DFT results

| Compound | Symmetry | Functional | Result |
|---|---|---|---|
| cubic Tl2TiBr6 (thallium titanium bromide) | Fm-3m, no. 225 | r2SCAN+rVV10 | electron DOS effective mass 4.1 m_e; effective density of states for electrons at T = 300 K 2.1e+20 cm⁻³; energy separation to the next conduction band 0.00 eV; hole effective mass 1.2 m_e; hole DOS mass m_dh 6.6 m_e; valence band effective density of states N_v at 300 K 4.2e+20 cm⁻³ |
| tetragonal Cs2TcI5Br | I4mm, no. 107 | r2SCAN+rVV10 | electron DOS effective mass 2.5 m_e; effective density of states for electrons at T = 300 K 9.8e+19 cm⁻³; energy of the next same-spin conduction band above the lowest conduction band 0.07 eV; hole effective mass 0.92 m_e; hole DOS mass m_dh 1.9 m_e; valence band effective density of states N_v at 300 K 6.4e+19 cm⁻³ |
| orthorhombic La2ZnSnSe5 (lanthanum zinc tin selenide) | Cmc2_1, no. 36 | r2SCAN+rVV10 | electron DOS effective mass 1.7 m_e; effective density of states for electrons at T = 300 K 5.5e+19 cm⁻³; energy separation to the next conduction band 0.09 eV; hole effective mass 0.68 m_e; hole DOS mass m_dh 1.0 m_e; valence band effective density of states N_v at 300 K 2.6e+19 cm⁻³ |
| Na7O2I3 | I4/mmm | DFT-r2SCAN | electron DOS effective mass 0.30 m_e; effective density of states for electrons at T = 300 K 4.1e+18 cm⁻³; energy separation to the next conduction band 1.05 eV; hole effective mass 6.6 m_e; hole DOS mass m_dh 7.9 m_e; valence band effective density of states N_v at 300 K 5.5e+20 cm⁻³ |
| CoFeO(BO3) warwickite | Pnma, no. 62 | r2SCAN+U | electron DOS effective mass 5.9 m_e; effective density of states for electrons at T = 300 K 3.6e+20 cm⁻³; energy of the next same-spin conduction band above the lowest conduction band 0.00 eV; energy distance to the bottom of the conduction band of opposite spin 2.03 eV; hole effective mass 5.3 m_e; hole DOS mass m_dh 6.1 m_e |
| La2AgAlSe5 | Cmc21 | r2SCAN+rVV10 | electron DOS effective mass 2.1 m_e; effective density of states for electrons at T = 300 K 7.7e+19 cm⁻³; energy separation to the next conduction band 0.05 eV; hole effective mass 1.6 m_e; hole DOS mass m_dh 3.9 m_e; valence band effective density of states N_v at 300 K 1.9e+20 cm⁻³ |
| Cs2NaBiBr6 | Fm-3m | r2SCAN+rVV10 | electron DOS effective mass 1.2 m_e; effective density of states for electrons at T = 300 K 3.4e+19 cm⁻³; energy separation to the next conduction band 0.91 eV; hole effective mass 2.4 m_e; hole DOS mass m_dh 7.5 m_e; valence band effective density of states N_v at 300 K 5.2e+20 cm⁻³ |
| monoclinic K3AcU2Te6 (potassium actinium uranium telluride) | C2/m, no. 12 | r2SCAN+rVV10 | electron DOS effective mass 0.69 m_e; effective density of states for electrons at T = 300 K 1.4e+19 cm⁻³; energy of the next same-spin conduction band above the lowest conduction band 0.22 eV; energy distance to the bottom of the conduction band of opposite spin 0.30 eV; hole effective mass 8.7 m_e; hole DOS mass m_dh 10 m_e |
| triclinic C6H20Br2N2O2 | P-1, no. 2 | r2SCAN+rVV10 | electron DOS effective mass 1.2 m_e; effective density of states for electrons at T = 300 K 3.1e+19 cm⁻³; energy separation to the next conduction band 0.81 eV; hole effective mass 8.1 m_e; hole DOS mass m_dh 9.2 m_e; valence band effective density of states N_v at 300 K 7e+20 cm⁻³ |
| rhombohedral LiZnF3 (lithium zinc fluoride) | R3c, no. 161 | DFT-r2SCAN | electron DOS effective mass 0.55 m_e; effective density of states for electrons at T = 300 K 1e+19 cm⁻³; energy separation to the next conduction band 4.60 eV; hole effective mass 3.0 m_e; hole DOS mass m_dh 14 m_e; valence band effective density of states N_v at 300 K 1.4e+21 cm⁻³ |
| orthorhombic SrBi2S4 (strontium bismuth sulfide) | Pnma, no. 62 | r2SCAN+rVV10 | electron DOS effective mass 1.4 m_e; effective density of states for electrons at T = 300 K 4.2e+19 cm⁻³; energy separation to the next conduction band 0.00 eV; hole effective mass 1.4 m_e; hole DOS mass m_dh 2.9 m_e; valence band effective density of states N_v at 300 K 1.3e+20 cm⁻³ |
| tetragonal LiLuCu2F8 (lithium lutetium copper fluoride) | I422, no. 97 | DFT-r2SCAN | electron DOS effective mass 43 m_e; effective density of states for electrons at T = 300 K 7.1e+21 cm⁻³; energy of the next same-spin conduction band above the lowest conduction band 0.00 eV; hole effective mass 26 m_e; hole DOS mass m_dh 15 m_e; valence band effective density of states N_v at 300 K 1.5e+21 cm⁻³ |
| SiO2 | P212121 | DFT-r2SCAN | electron DOS effective mass 0.56 m_e; effective density of states for electrons at T = 300 K 1e+19 cm⁻³; energy separation to the next conduction band 0.00 eV; hole effective mass 5.5 m_e; hole DOS mass m_dh 7.9 m_e; valence band effective density of states N_v at 300 K 5.6e+20 cm⁻³ |
| CaGa2GeO6 | C2/c | DFT-r2SCAN | electron DOS effective mass 0.38 m_e; effective density of states for electrons at T = 300 K 5.9e+18 cm⁻³; energy separation to the next conduction band 2.48 eV; hole effective mass 10 m_e; hole DOS mass m_dh 11 m_e; valence band effective density of states N_v at 300 K 8.5e+20 cm⁻³ |
| orthorhombic RhSbSe3 | Pnma, no. 62 | DFT-r2SCAN | electron DOS effective mass 1.4 m_e; effective density of states for electrons at T = 300 K 4.3e+19 cm⁻³; energy separation to the next conduction band 0.00 eV; hole effective mass 0.65 m_e; hole DOS mass m_dh 0.81 m_e; valence band effective density of states N_v at 300 K 1.8e+19 cm⁻³ |
| Ra2AgF8 | Immm | DFT-r2SCAN | electron DOS effective mass 21 m_e; effective density of states for electrons at T = 300 K 2.4e+21 cm⁻³; energy of the next same-spin conduction band above the lowest conduction band 0.72 eV; hole effective mass 3.8 m_e; hole DOS mass m_dh 8.7 m_e; valence band effective density of states N_v at 300 K 6.5e+20 cm⁻³ |